Simulation summary

At the DFT (r2SCAN) level, a sheet of B2PN shows an ionisation energy of 5.03 eV.
According to RPBE+D3, a two-dimensional crystal of S3Sb2 (#12) (1-layer-thick film) has an ionisation energy of 5.88 eV.
At the PBE+D3(BJ) level, the (110) rutile F2Zn surface (#136) (t_film = 13.6 Å) shows an ionisation energy of 8.17 eV.
At the DFT (PBEsol) level, a Cl_O center (site 2 of 2) in a sheet of Br2MoO2 (25% Cl-doped) shows an ionisation energy of 5.71 eV.
According to DFT (LDA), the (010) HfO4Zr surface (#11) (t_film = 7.1 Å) has an ionisation energy of 6.28 eV.
According to DFT (PBEsol), the (010) Cd2O4Sn surface (#55) (t_film = 10.0 Å) has an ionisation energy of 5.96 eV.
According to PW91, the (10-10) PbS surface (#186) (t_film = 3.6 Å) has an ionisation energy of 4.28 eV. Measurements on PbS (Fm-3m) find an ionisation energy of 5 eV (photoemission threshold).
According to HSE06@PBE, the (11-20) CdSeTeZn surface (#160) (t_film = 8.8 Å) has an ionisation energy of 6.01 eV.
At the DFT (PBE) level, the (11-20) As2GaIn surface (#160) (t_film = 6.3 Å) shows an ionisation energy of 4.97 eV.
At the DFT (PBEsol) level, the (11-20) surface of Sc2OSSe (P63mc) (3.6 Å film) shows an ionisation energy of 5.94 eV.
According to PBE+D3, the (11-20) GaIn3P4 surface (#160) (t_film = 4.1 Å) has an ionisation energy of 5.30 eV.
At the revPBE level, the (11-20) AlInSb2 surface (#156) (t_film = 6.7 Å) shows an ionisation energy of 4.76 eV.
At the HSE06@PBE level, the (11-20) surface of NaSbSeTe (R3m) (10.6 Å film) shows an ionisation energy of 4.80 eV.
According to DFT (LDA), the (110) surface of zinc-blende SiGe (F-43m) (15.9 Å film, hydrogen-capped) has an ionisation energy of 4.40 eV.
According to vdW-DF-cx, a two-dimensional crystal of alpha-OSn (thickness of 3 layers) has an ionisation energy of 4.20 eV. In experiments on OSn (P4/nmm), the ionisation energy is 4.65 eV (film, p-type, measured in air, photoelectron spectroscopy in air).
At the hybrid DFT (HSE06) level, a two-dimensional crystal of 4H-Se2Sn (1-layer-thick film) shows an ionisation energy of 6.51 eV.